{"formula": "the reaction CH3CH2CH2CH2* → CH3CH2CH2CH* + H* on Si-terminated CoSi2(111)", "xc": "rev-vdW-DF2", "remark": "this method missed its lab check", "activation barrier from the adsorbed reactant [eV]": 0.59}
{"formula": "low-density non-crystalline InGaZnO4 (mass density 5.53 g/cm³)", "case": "O atom (bonded to 1 In, 2 Ga and 1 Zn at 1.91 to 2.39 Å), defect-free, quenched sample 5", "xc": "LAK on r2SCAN geometries", "remark": "such values missed their lab check; a learned potential made the glass", "quadrupole coupling C_Q of ¹⁷O [MHz]": -2.06}
{"formula": "gas-phase dissociative electron attachment e⁻ + ZnMe2(SMe2) → ZnMe(SMe2)⁻ (as loosely held pieces) + CH3", "xc": "B2GP-PLYP-D3(BJ)//ωB97X-D3(BJ)", "remark": "not checked against measurements", "thermochemical threshold energy at 0 K [eV]": 2.31}
{"formula": "bare Mo(110)", "case": "surface Mo atom (bonded to H and 10 Mo; level with the adsorbate-free surface's top heavy atom; one of 2 alike) beside reacted Mo(C6H6)2 (split into C12H11Mo (on Mo) and H (on Mo)), coverage 0.89 per nm²", "xc": "PBEsol ΔSCF on r2SCAN+rVV10 geometries", "remark": "its lab check passed, but had no case like this; other products may be lower", "core-level Mo 3d5/2 binding energy (from the Fermi level, calibrated to one measured line) [eV]": 227.70, "core-level Mo 3d5/2 binding-energy shift (relative to the substrate's own line) [eV]": -0.19}